First-principles data

ScGa11Ge6O30 (P1) by MACE-MPA-0 (machine-learned potential) → modulus of rigidity (Hill average) 57.20 GPa, VRH Young's modulus 151.4 GPa, ω$_{max}$(Γ) of the simulation cell 818.1 cm-1, energy relative to the composition-weighted average of Sc$_2$GeO$_5$ and Ga$_2$GeO$_5$ in their C2/c forms 7.671 meV/atom, VRH Poisson's ratio 0.324, longitudinal sound speed in the polycrystalline material 6.517 km s⁻¹